[HSE06] Si vacancy with added 3 H near the interface of SiO2 on Si(001) (model 3), 3.4 Å from interface 1 on the Si side (remark: one site in one model; includes a wider rearrangement of the stack; not checked against measurements): binding energy (positive if bound) relative to 3 separate atoms of interstitial H 8.3 Å into the Si (Fermi level at the CBM of Si) = 5.77 eV